Calculations on rhombohedral AlBe₂KF₈ [#166] with DFT-r2SCAN yield an effective hole mass parallel to the ab plane of 28 m_e and a m*h,∥c of 9.9 m_e. With r²SCAN+U, we obtain for orthorhombic AlMn₂O₄ [#62] a m*h,∥c of 1.8 m_e, a hole mass along the b-axis of 3.9 m_e and an a-axis hole effective mass of 35 m_e. With r²SCAN+rVV10, we obtain for monoclinic C₁₀H₆N₂O₆Re₂ [#11] a hole mass along the b-axis of 6.7 m_e. With r²SCAN+rVV10, we obtain for rhombohedral TiHf₃S₈ [#166] an effective hole mass parallel to the ab plane of 1.0 m_e and a m*h,∥c of 0.46 m_e. Calculations on SrLaFeO4 [I4mm] with r²SCAN+U yield an effective hole mass parallel to the ab plane of 0.60 m_e. Calculations on C2H8Co3O10S2 [P21/c] with r²SCAN+rVV10 yield a hole mass along the b-axis of 6.3 m_e. With DFT-r2SCAN, we obtain for LiSbSeS [Cc] a hole mass along the b-axis of 0.072 m_e, a m*h,∥c of 0.17 m_e and a mh* normal to the bc plane of 1.5 m_e. Calculations on monoclinic LaSr₂KSe₄ [#10] with r²SCAN+rVV10 yield a hole effective mass along [101̄] of 1.9 m_e and an effective hole mass at right angles to that direction of 0.91 m_e. Calculations on tetragonal K₂RbCsH₄ [#139] with r²SCAN+rVV10 yield an effective hole mass parallel to the ab plane of 0.79 m_e and a m*h,∥c of 2.0 m_e. With DFT-r2SCAN, we obtain for monoclinic Al₃O₄F [#9] a mh* at 2° from [101] of 2.0 m_e, a mh* at 20° from [101̄] of 4.6 m_e and a hole mass along the b-axis of 8.3 m_e. Calculations on monoclinic Ga₂Pt₂NbTa [#6] with DFT-r2SCAN yield a hole effective mass at 14° from the normal to the ab plane of 0.37 m_e, a hole band mass in a direction inclined at 14° to [100] of 0.38 m_e and a hole mass along the b-axis of 0.39 m_e. With r²SCAN+rVV10, we obtain for triclinic NpTlH₂Cl₈ [#2] a hole effective mass along [11̄0] of 40 m_e. Calculations on monoclinic NaFeAsO₄F [#15] with r²SCAN+U yield a hole effective mass at 8° from the normal to the bc plane of 1.8 m_e, a hole mass along the b-axis of 4.0 m_e and a hole effective mass mh* at 8° from [001] of 5.9 m_e. With r²SCAN+rVV10, we obtain for triclinic C₄H₁₄MnN₈O₆ [#2] a m*h,∥c of 1.7 m_e. Calculations on rhombohedral SnIn₃K₃Br₈ [#166] with r²SCAN+rVV10 yield an effective hole mass parallel to the ab plane of 2.5 m_e and a m*h,∥c of 7.2 m_e. Calculations on rhombohedral VRb₃O₃Se [#161] with r²SCAN+rVV10 yield an effective hole mass parallel to the ab plane of 11 m_e and a m*h,∥c of 24 m_e.